{"formula": "SnMn2NiO6", "sg": "R3", "case": "+3% biaxial strain in the (0001) plane", "xc": "MACE-MPA-0 (machine-learned potential)", "E(ε) − E(0) [meV/atom]": 19.37, "mean in-plane stress σ∥ (positive = tensile) [GPa]": 9.112}
{"formula": "CdSn3O4", "case": "freestanding sheet", "xc": "PBE", "remark": "doubtful", "ionisation energy [eV]": 5.18}
{"formula": "GaInTe3", "sg": "P63/mmc", "xc": "PBE", "volumetric mass density [g/cm3]": 5.670, "mean nearest-neighbour (NN) spacing [angstrom]": 2.859, "unit-cell edge length a [angstrom]": 4.619, "c lattice constant [angstrom]": 17.99, "average distance from the Te site to its first coordination shell [angstrom]": 2.947}
{"formula": "Ti2MoNbSi4", "sg": "Pmm2", "xc": "WC", "DOS near EF (about ±0.2 eV) [states/eV per atom]": 0.492}
{"formula": "OsNbO4", "sg": "Cmmm", "case": "-1% uniaxial strain along [100]", "xc": "r2SCAN", "average volume per atom [Å³/atom]": 11.2}
{"formula": "CoRuMoTi3", "sg": "P4mm", "xc": "MACE-MPA-0 (machine-learned potential)", "G_Hill [GPa]": 61.52, "Young's modulus (Voigt–Reuss–Hill average) [GPa]": 165.4, "elastic stiffness constant C11 [GPa]": 304.4, "elastic stiffness constant C12 [GPa]": 122.6, "elastic stiffness constant C13 [GPa]": 111.2, "elastic stiffness constant C33 [GPa]": 299.6}
{"formula": "Ti4Co5Ni", "sg": "P4/mmm", "case": "+1.6% uniaxial strain along [100]", "xc": "PET-OMat-S (machine-learned potential)", "E(ε) − E(0) [meV/atom]": 0.824, "uniaxial normal stress (compression negative) [GPa]": 1.207}
{"formula": "RhO2", "sg": "P42/mnm", "case": "on the lattice of RuO2", "xc": "PBEsol", "DOS near EF (about ±0.2 eV) [states/eV per atom]": 0.598, "directionally averaged bare plasma frequency [eV]": 3.735, "ωp (basal plane) [eV]": 3.883, "c-axis Drude plasma frequency [eV]": 3.420, "directionally averaged resistivity–mean free path product [10⁻¹⁶ Ω m²]": 11.04, "resistivity–mean free path product in the basal plane [10⁻¹⁶ Ω m²]": 10.74}
{"formula": "Al3CuTi2", "sg": "Cm", "case": "+1.5% biaxial strain in the (010) plane", "xc": "r2SCAN", "unit-cell edge length a [angstrom]": 9.175, "cell parameter along the b axis [angstrom]": 3.766, "c lattice constant [angstrom]": 5.681, "volumetric mass density [g/cm3]": 4.345, "mean nearest-neighbour (NN) spacing [angstrom]": 2.684, "shortest Ti nearest-neighbour distance [angstrom]": 2.697}
{"formula": "rock salt KH", "xc": "HSE06@PBE", "theoretical E_gap [eV]": 4.50}
{"formula": "PbHfSi4N8", "sg": "Pm", "xc": "r2SCAN+rVV10", "conduction-band effective mass [m_0]": 0.49}
{"formula": "Pb2SnTiO6", "sg": "P4/mmm", "case": "at 12 GPa", "xc": "PBE", "average volume per atom [Å³/atom]": 12.6}